DFT results

## ZrBr<sub>2</sub>I<sub>2</sub> (P-1), neutral point defect v<sub>Br</sub>, 30-atom supercell, referenced to the pure elements
PET-OMat-S (machine-learned potential) results
remark: doubtful: it includes the strain energy of another functional's geometry
energy of formation: 2.28 eV

## Au<sub>2</sub>SnSb<sub>2</sub> (gold tin antimonide) (R-3m), neutral point defect v<sub>Au</sub>, 35-atom supercell, referenced to the pure elements
r2SCAN meta-GGA results
energy of formation: 0.60 eV